Calculated properties

We ran r²SCAN with a full core hole on the O atom (of those within 4 Å) whose 1s level changes most at an O vacancy (charge +2) in a-In–Ga–Zn–O with cation ratio In:Ga:Zn = 1:2:1 (remark: such values missed their lab check; a learned potential made the glass; some sites aren't minima in HSE06; some sites include a lasting rearrangement of the glass) and found that its change in centroid energy of an atom's O K-edge absorption on introducing the defect, average of 34 sites is -0.13 eV, its shift in the centre of gravity of the O K-edge absorption with respect to the same atom in the absence of the defect, minimum across 34 sites is -0.63 eV, its maximum signed shift among 34 sites of the O K-edge NEXAFS centroid from that of the same atom in the defect-free cell is 0.83 eV, its standard deviation (1σ) of the O K-edge absorption centroid shift over 34 sites is 0.30 eV, its mean O K-edge XAS centroid shift for the 6 sites bonded to 2 Ga and 1 Zn, relative to the same atom in the defect-free structure is -0.08 eV and its mean O K-edge XAS centroid shift for the 3 sites bonded to 2 Ga and 2 Zn, relative to the same atom in the defect-free structure is -0.37 eV.
We ran LAK with a full core hole on r²SCAN geometries on a hydroxyl's O at interstitial H (charge +1) in amorphous ternary oxide containing indium and zinc in a mole ratio of 1 to 2 (remark: such values missed their lab check; a learned potential made the glass; some sites aren't minima in HSE06; some sites include a lasting rearrangement of the glass) and found that its change in centroid energy of an atom's O K-edge absorption on introducing the defect, average of 27 sites is 1.00 eV, its shift in the centre of gravity of the O K-edge absorption with respect to the same atom in the absence of the defect, minimum across 27 sites is 0.63 eV, its maximum signed shift among 27 sites of the O K-edge NEXAFS centroid from that of the same atom in the defect-free cell is 1.36 eV, its standard deviation (1σ) of the O K-edge absorption centroid shift over 27 sites is 0.20 eV, its site-matched ΔEc of the O K edge relative to the pristine host, averaged over 3 sites bonded to 2 In is 0.92 eV and its mean O K-edge XAS centroid shift for the 6 sites bonded to 2 In and 1 Zn, relative to the same atom in the defect-free structure is 1.07 eV.